First-principles data

1. tetragonal CdYbRb2As2 (P-4m2, No. 115): r2SCAN+rVV10 enthalpy of formation -0.85 eV atom⁻¹
2. rhombohedral Pt3Ca2Ge (R-3m, No. 166): r2SCAN meta-GGA colour parameter L* 83, colour parameter a* 0.00, CIELAB b* 4, C* (CIELAB color) 4
3. Rb3NdBi2S6 (C2/m): r2SCAN+rVV10 (remark: 4f levels left out) calculated direct gap E_g^dir 2.52 eV
4. C20H34N4O4S2 (P-1): r2SCAN+rVV10 minimum H–N interatomic distance 1.01 Å, minimum H–O interatomic distance 1.07 Å, minimum C–H interatomic distance 1.08 Å, minimum C–O interatomic distance 1.23 Å, minimum C–N interatomic distance 1.32 Å, closest C–C contact distance 1.36 Å
5. Cs2PbF5 (Immm): r2SCAN meta-GGA 5p-projected electron count per Cs site in the occupied bands 5.9, occupied Cs 5p band center relative to the Fermi level -7.18 eV, 6s-projected electron count per Pb site in the occupied bands 1.4, occupied Pb 6s band center relative to the Fermi level -6.07 eV, 6p-projected electron count per Pb site in the occupied bands 0.7, occupied Pb 6p band center relative to the Fermi level -4.77 eV
6. monoclinic CeLiNaSe3 (P21/m, No. 11): r2SCAN+rVV10 formation energy relative to the convex hull 47 meV per atom, crystal binding energy relative to isolated atoms 4.15 eV atom⁻¹, mass per unit volume 4.63 g cm⁻³
7. trigonal PuLi2F6 (P-31m, No. 162): r2SCAN meta-GGA formation energy relative to the convex hull 0.0 meV per atom, crystal binding energy relative to isolated atoms 4.87 eV atom⁻¹, mass per unit volume 5.78 g cm⁻³, E_form (SOC) -3.597 eV atom⁻¹
8. Sc3Ir3Ge2Si (P-62m): r2SCAN meta-GGA DOS(E_F) 0.25 per eV per atom